{"formula": "amorphous-phase InGaZnO4", "case": "O atom (neighbours In at 2.11 Å (which has 5 O), In at 2.12 Å (5 O), In at 2.13 Å (5 O); 2.77 Å from the defect) at an O vacancy holding one H (charge +1; as H on metal; the missing O was bonded to 1 In, 1 Ga and 1 Zn; nearest metals Ga at 2.0 Å, Zn at 2.0 Å, In at 2.5 Å, Zn at 3.2 Å and In at 3.4 Å)", "xc": "LAK ΔSCF on r2SCAN geometries", "remark": "not checked against measurements; a learned potential made the glass; without the cell's charged background, about 0.2 eV higher per unit of positive charge", "core-level O 1s binding-energy shift (relative to its element's mean in the defect-free film) [eV]": 0.07}
{"formula": "amorphous In-Ga-Zn oxide (In:Ga:Zn = 1:3:6)", "case": "O atom (neighbours Zn at 1.95 Å (which has 4 O), Zn at 1.97 Å (4 O), In at 2.03 Å (6 O)), defect-free, quenched sample 4, 1 eV broadening, energy scale calibrated to ZnO's measured peak", "xc": "LAK with a full core hole on r2SCAN geometries", "remark": "not checked against measurements; a learned potential made the glass", "peak cross-section of the O K-edge absorption (1st of 4 peaks) [Mb]": 0.88, "peak cross-section of the O K-edge absorption (2nd of 4 peaks) [Mb]": 0.70, "peak cross-section of the O K-edge absorption (3rd of 4 peaks) [Mb]": 0.60, "peak cross-section of the O K-edge absorption (4th of 4 peaks) [Mb]": 0.45}
{"formula": "wz-AlN:Zn,Sn with 25% Zn and 25% Sn as percentages of all cation sites", "case": "zero stress, single Al24Zn12Sn12N48 SQS, monodomain state", "xc": "GGA-PBEsol", "remark": "the same calculation in r2SCAN+rVV10 missed its lab check; the gap is narrow, which makes responses unsure", "piezoelectric constant d33 [pm/V]": 6.3, "piezoelectric constant d31 [pm/V]": -2.9, "piezoelectric constant d15 [pm/V]": -5.3, "piezoelectric constant d33,f of a clamped film (along c) [pm/V]": 4.44}
{"formula": "wz-AlN:Zn,Si with 25% Zn and 25% Si as percentages of all cation sites", "case": "zero pressure, one Al24Zn12Si12N48 SQS", "xc": "r2SCAN+rVV10", "mean Bader charge of Al [e]": 2.50, "mean Bader charge of Zn [e]": 1.12, "mean Bader charge of Si [e]": 3.15, "mean Bader charge of N [e]": -2.32}
{"formula": "unmodified α-Al2O3(0001) surface", "case": "etch step *Al + *OH + HF(g) → *Al-F + H2O(g) (HF turning OH into H2O; once the site has reacted with 1 HF), surface area of 1.37 nm² per cell", "xc": "r2SCAN+rVV10", "remark": "the saddle covers only a later part of the step", "Al-F distance at the transition state (a bond that the reaction forms) [Å]": 1.84, "O-H distance at the transition state (a bond that the reaction forms) [Å]": 1.34, "F-H distance at the transition state (a bond that the reaction breaks) [Å]": 1.09, "O-Al distance at the transition state (a bond that the reaction breaks, shortest of 3) [Å]": 1.90, "O-Al distance at the transition state (a bond that the reaction breaks, longest of 3) [Å]": 3.07, "lower bound on the transition state's imaginary frequency [cm-1]": 505}
{"formula": "amorphous TiO2 with 4.1 OH/nm²", "case": "MoCl5 adsorbed, surface cell area 1.46 nm², p = 10 Pa", "xc": "transition-state theory on r2SCAN+rVV10", "remark": "not checked against measurements; includes a surface proton's move; one patch of a glass that a learned potential made", "log10 of the equilibrium fractional coverage by the intact molecule, ignoring reactions (250 °C)": -0.8}
{"formula": "clean (0001) surface of Ru", "case": "reaction WCl4* → WCl3* + Cl* (further dissociation; following WCl5 → WCl4* + Cl*; the grafted W is bonded to four Ru of the surface), A = 1.01 nm² per surface cell", "xc": "RPBE//r2SCAN+rVV10", "remark": "not checked against measurements", "reverse barrier [eV]": 0.11}
{"formula": "Mo(110), with half a layer of O in threefold hollows (2×1)", "case": "surface O atom (bonded to 2 Mo, and to B of the adsorbate; 0.6 Å above the adsorbate-free surface's top heavy atom) beside reacted BCl3 (split into BCl2 (on Mo and O) and Cl (on Mo)), coverage 0.89 per nm²", "xc": "RPBE ΔSCF on r2SCAN+rVV10 geometries", "remark": "its lab check passed, but had no case like this; other products may be lower", "core-level O 1s binding energy (from the Fermi level, calibrated to one measured line) [eV]": 531.59}
{"formula": "SH⁺ + Ta(SH)2 + 2e⁻ fragmentation channel of gas-phase Ta(SH)3 under electron impact", "xc": "PBE0-D3(BJ)//ωB97X-D3(BJ)", "remark": "not checked against measurements; a ground state's spin is unsure; the neutral has a lower form", "thermochemical threshold energy at 0 K [eV]": 14.24}
{"formula": "GaAs (110) face with all top gallium sites singly occupied by OH and all top arsenic sites singly occupied by hydrogen", "case": "surface As atom (bonded to H and 3 Ga; 1.6 Å below the surface's top heavy atom; one of 6 alike)", "xc": "r2SCAN ΔSCF on r2SCAN+rVV10 geometries", "remark": "its lab check passed, but had no case like this; the surface is metastable, as it has a lower form; its calibration, in a metal, may not carry over", "core-level As 3d5/2 binding energy (from the vacuum level, calibrated to one measured line) [eV]": 46.33}
{"formula": "Ge-doped rutile TiO2 (1 Ge replacing Ti in 8 formula units)", "case": "C2/m phase, (001) film, biaxial strain of 0%", "xc": "r2SCAN+rVV10", "remark": "not checked against measurements", "mean bond length of Ti [Å]": 1.950, "shortest bond of Ti [Å]": 1.883, "effective coordination number of Ti": 5.9, "largest displacement of Ti from its ideal site [Å]": 0.10, "mean bond length of Ge [Å]": 1.904, "shortest bond of Ge [Å]": 1.888}
{"formula": "Al(N(CH3)2)F adsorbed on Al-terminated Al3Ti(110)", "xc": "rev-vdW-DF2", "shortest bond from adsorbate Al to surface Ti [Å]": 2.65, "shortest bond from adsorbate Al to surface Al [Å]": 2.79, "shortest bond from adsorbate N to surface Al [Å]": 2.02, "Al-N bond length within the adsorbate [Å]": 1.97, "C-N bond length within the adsorbate [Å]": 1.48, "Al-F bond length within the adsorbate [Å]": 1.69}
{"formula": "gas-phase reaction GeH3(NEt2) → GeH3 + NEt2", "xc": "CCSD(T)//PBE0-D3(BJ)", "remark": "not checked against measurements", "bond dissociation enthalpy at 298 K [kJ/mol]": 296.3}
{"formula": "amorphous SiO2 with 4.1 OH/nm²", "case": "reaction O-H* + Ru(tmm)(CO)3 → O-Ru(CO)3(tmm·H)* (Ru(tmm)(CO)3 = tricarbonyl(trimethylenemethane)ruthenium) at a full inhibitor layer of (tert-butyl)(dimethylamino)dimethylsilane (bound by SiMe2(tBu)(NMe2) + H* → SiC6H15* + C2H7N; 2.1 per nm²), less one molecule per cell,, A = 1.45 nm² per cell", "xc": "rev-vdW-DF2//r2SCAN+rVV10", "remark": "not checked against measurements; one patch of a glass that a learned potential made; the slab has a lower form", "reaction energy (from the separated reactants to the adsorbed products) [eV]": -0.23}
{"formula": "gas-phase dissociative ionization e⁻ + LaMe → La⁺ + CH3 + 2 e⁻", "xc": "ωB97M-V//ωB97X-D3(BJ)", "remark": "not checked against measurements; an atom's spin-orbit lowering may be too small", "thermochemical threshold energy at 0 K [eV]": 8.17}
{"formula": "anatase polymorph of TiO2 with substitution of 2 Ti by Sb and 2 O by N in every 8 formula units", "case": "most stable arrangement identified, unstressed, Pmm2 (No. 25), ideal anatase frame with a ≤ b", "xc": "PBEsol on r2SCAN+rVV10 geometries", "remark": "not checked against measurements", "mean Born effective charge of Ti along a [e]": 6.44, "mean Born effective charge of Ti along b [e]": 6.14, "mean Born effective charge of Ti along c [e]": 5.69, "mean Born effective charge of Sb along a [e]": 4.81, "mean Born effective charge of Sb along b [e]": 4.86, "mean Born effective charge of Sb along c [e]": 5.22}
{"formula": "reaction tmeda* → CH3N(CH3)CH2CHN(CH3)CH3* + H* on Al/Ni-terminated NiAl(110)", "case": "tmeda: tetramethylethylenediamine", "xc": "harmonic transition-state theory on optB88-vdW//rev-vdW-DF2", "remark": "the same calculation in rev-vdW-DF2 missed its lab check on barriers", "log10 of the forward rate constant in s⁻¹ (200 °C)": 0.9, "log10 of the forward rate constant in s⁻¹ (300 °C)": 3.1, "log10 of the forward rate constant in s⁻¹ (400 °C)": 4.6, "log10 of the backward rate constant in s⁻¹ (300 °C, per site at unit coverages)": 5.0, "log10 of the reaction probability per collision from the gas (300 °C)": -2.8}
{"formula": "the gas-phase dissociative electron attachment e⁻ + HfMe3 → HfMe2⁻ + CH3", "xc": "r2SCAN-D4//ωB97X-D3(BJ)", "remark": "not checked against measurements", "thermochemical threshold energy at 0 K [eV]": 2.69}
{"formula": "a-Si3N4 with 4.3 NH2/nm² and 4.3 NH/nm²", "case": "MoO2Cl2 adsorbed on a full inhibitor layer of 1,2,4-triazole (bound by triazole + NH2* → C2H2N3* + NH3; 3.4 per nm²), A = 1.16 nm² per cell", "xc": "ωB97M-V//r2SCAN+rVV10", "remark": "not checked against measurements; one patch of a glass that a learned potential made; the slab has a lower form", "molecular adsorption energy (negative if bound) [eV]": -1.31}
{"formula": "an extra Ga atom in organosilicate glass (SiCOH) with two methyl groups to three Si", "case": "charge +2, mean over cells' lowest sites", "xc": "r²SCAN", "remark": "the glass is a bond-switching model", "Bader charge of Ga [e]": 1.41, "net spin moment [μB]": 1}
{"formula": "Si dangling bond (backed by three N) near the interface of SiO2 on Si3N4 (model 2)", "case": "2.3 Å into the amorphous Si3N4 from interface 1, Fermi level at the VBM of amorphous Si3N4, against H2 molecules", "xc": "r²SCAN", "remark": "one site in one model; not checked against measurements", "formation energy from the H-passivated site (charge +1) [eV]": 1.05, "formation energy from the H-passivated site (charge 0) [eV]": 1.72, "formation energy from the H-passivated site (charge -1) [eV]": 3.84}
{"formula": "gaseous SrI2⁺", "case": "doublet, rearranged, cation of: strontium diiodide", "xc": "ωB97X-D3(BJ)", "Hirshfeld charge on the Sr atom [e]": 1.07, "Hirshfeld charge on each I atom [e]": -0.04, "Hirshfeld spin population on the Sr atom": 0.01, "Hirshfeld spin population on each I atom": 0.49}
{"formula": "alpha-Ge", "case": "Pd_Ge, using elemental reference phases for the atomic chemical potentials", "xc": "HSE", "remark": "an unsure finite-size correction; a hybrid suits this metal reservoir poorly; not checked against measurements", "formation energy with Fermi level in mid gap [eV]": 0.81, "most stable charge with Fermi level in mid gap [e]": 0.00, "formation energy with Fermi level at valence band top (charge 0) [eV]": 0.81, "formation energy with Fermi level at valence band top (charge -1) [eV]": 1.28, "formation energy with Fermi level at valence band top (charge -2) [eV]": 2.02}
{"formula": "TiSi", "sg": "Pnma, no. 62", "case": "Co_Ti", "xc": "r²SCAN", "remark": "it's magnetic in only some functionals", "relaxation volume (192-site supercell) [Å³]": -4.5, "distance from the defect atom to the nearest Si atom [Å]": 2.45, "displacement of the Co defect atom from the center of its site [Å]": 0.08, "Bader charge of the Co defect atom [e]": 0.02, "local magnetic moment of the Co defect atom along the cell's [μB]": 1.23}